Calculations on the reaction RuCpEt(CO)2 → Ru(C5H5)(CO)2* + Et* (RuCpEt(CO)2 = dicarbonyl(cyclopentadienyl)(ethyl)ruthenium) at a full inhibitor layer of bis(dimethylamino)dimethylsilane (bound by SiMe2(NMe2)2 → SiC4H12N* + C2H6N*; 1.1 per nm²), less one molecule per cell, on bare TiN(100) (1.78 nm² cell) with r²SCAN+rVV10 (remark: its electronic state is in doubt) yield a r‡(Ru–C) for the reacting atoms of 2.70 Å and a r‡(C–Ti) for the reacting atoms of 2.41 Å. With transition-state theory on optB88-vdW//r²SCAN+rVV10, we obtain for MoCl5 adsorbed on a full inhibitor layer of (dimethylamino)trimethylsilane (bound by SiMe3(NMe2) + H* → SiC3H9* + C2H7N; 3.1 per nm²), less one molecule per cell, on hydroxylated monoclinic HfO2(-111), with 2.3 terminal OH and 2.3 bridging OH per nm² (1.31 nm² cell, gas at 10 Pa) (remark: not checked against measurements; the reference layer relaxed to a lower form; with estimated vibrations) a lg θeq for molecular adsorption at 400 °C, with no reactions considered of -6.6. With transition-state theory on rev-vdW-DF2//r²SCAN+rVV10, we obtain for the reaction O-H* + Co(iPr-amd)2 → O-Co(iPr-amd)* + HiPr-amd (Co(iPr-amd)2 = bis(N,N'-diisopropylacetamidinato)cobalt) at a full inhibitor layer of (dimethylamino)trimethylsilane (bound by SiMe3(NMe2) + H* → SiC3H9* + C2H7N; 0.7 per nm²) on methylated a-SiO2 (SiOCH model) with 2.8 Si-CH3 and 1.4 OH per nm² (10 Pa gas pressure, 1.45 nm² cell) (remark: not checked against measurements; from a constrained structure, not a true saddle; its electronic state is in doubt; one patch of a glass that a learned potential made; the slab may have a lower form; with estimated vibrations) a log10 of the reverse rate constant in s⁻¹ at 250 °C of 8.6. Calculations on H2O adsorbed on a full inhibitor layer of methanethiol (bound by MeSH → CH3S* + ½ H2; 6.3 per nm²) on bare ruthenium(0001) (A = 1.57 nm² per cell) with transition-state theory on optB88-vdW//r²SCAN+rVV10 (remark: r2SCAN+rVV10 missed its lab check on layers' densities and losses) yield a molecular desorption activation energy from the local Arrhenius slope at 250 °C of 0.36 eV, a log10 of the molecular desorption rate constant in s⁻¹ at 150 °C of 11.0, a log10 of the molecular desorption rate constant in s⁻¹ at 250 °C of 11.9, a log10 of the molecular desorption rate constant in s⁻¹ at 350 °C of 12.4 and a log10 of the molecular desorption rate constant in s⁻¹ at 450 °C of 12.8. Calculations on the reaction HfCp(NMe2)3 → C11H22HfN3* + H* (by C-H scission; HfCp(NMe2)3 = (cyclopentadienyl)tris(dimethylamido)hafnium) at a full inhibitor layer of butyltrihydroxysilane (bound by Si(nBu)(OH)3 → SiC4H11O3* + ½ H2; 5.4 per nm²) on bare copper(111) (10 Pa gas pressure, 1.48 nm² cell) with transition-state theory on optB88-vdW//r²SCAN+rVV10 (remark: not checked against measurements; a surface atom is drawn up, over an unknown barrier; from a constrained structure, not a true saddle; the final products' energy is unknown; the reference layer relaxed to a lower form; with estimated vibrations) yield a log10 of the net rate per site in s⁻¹ at 150 °C, ignoring competing reactions of -35.4, a log10 of the net rate per site in s⁻¹ at 250 °C, ignoring competing reactions of -29.1 and a log10 of the net rate per site in s⁻¹ at 350 °C, ignoring competing reactions of -24.9. With RPBE//r²SCAN+rVV10, we obtain for the reaction C7H18NSi* → CH2* + C6H16NSi* at a full inhibitor layer of (diethylamino)trimethylsilane (bound by SiMe3(NEt2) → SiC7H18N* + ½ H2; 2.0 per nm²) on bare tungsten(110) (A = 1.48 nm² per cell) (remark: r2SCAN+rVV10 missed its lab check on layers' densities and losses; the products may lie far above their lowest places) a reaction energy to the adsorbed products of -0.70 eV.